Simulation summary

Q: What does PBE+D3(BJ) give for WMoS3Te (No. 156) ((0001) in-plane biaxial strain of -3%)?
A: The atomic volume is 18 A^3/atom.

Task: estimate the GGA-PBEsol result for BaF2 (Pnma) (on the lattice of PbF2) (remark: doubtful).
Answer: directionally averaged hole effective mass (harmonic mean) 1.922 m₀

Q: What does WC give for Hg2MoO4 (No. 139) (lattice parameters set to Hg2CrO4 values)?
A: The electronic DOS in a window of about ±0.2 eV centered on the Fermi energy is 0.326 states/eV per atom.

Q: What does rev-vdW-DF2 give for SnHfO3 (R-3) (+3% biaxial strain in the (0001) plane, other dimensions held)?
A: The electron band mass is 0.90 m₀.

Task: estimate the WC result for zinc-blende AlP (No. 216) ((111) in-plane biaxial strain of -1.6%).
Answer: directionally averaged hole effective mass (harmonic mean) 0.350 m₀

Q: What does HSEsol give for Al8As7Sb (Pm) (+2.4% uniaxial strain along [010])?
A: The calculated energy gap is 1.8 eV.

Q: What does GGA-PBEsol give for MgHg3S4 (No. 6)?
A: The density is 6.333 g/cm³, the average nearest-neighbor distance ⟨d_NN⟩ is 2.500 Å, the a is 6.716 Å, the lattice constant b is 4.141 Å, the lattice constant c is 7.111 Å and the lattice angle β of the conventional cell is 90.02 degrees.

Task: estimate the LDA (VWN) result for V2TaMoC4 (No. 12).
Answer: electronic DOS in a window of about ±0.2 eV centered on the Fermi energy 0.461 states/eV per atom

Task: estimate the GGA-PBE result for a sheet of GeBiSbTe4.
Answer: calculated direct gap E_g,dir 0.596 eV

Task: estimate the DFT-LDA result for GeAl2Te4 (No. 166).
Answer: lowest optical-branch frequency at the BZ center (negative for an imaginary mode) 23.80 cm⁻¹

When unstrained GeO2 (hexagonal, quartz type, P3121) is measured, the band gap is 6.6 eV.
Task: estimate the GGA-PBE result for alpha-quartz GeO2 (P3221) (-0.75% biaxial strain in the (11-20) plane).
Answer: calculated energy gap 3.2 eV

Q: What does rSCAN give for BaMn2As2 (I4/mmm) (no spin) (remark: doubtful: it includes the strain energy of another functional's geometry)?
A: The energy difference ΔE with respect to the ferromagnetically initialised state is 763.6 meV per Mn atom.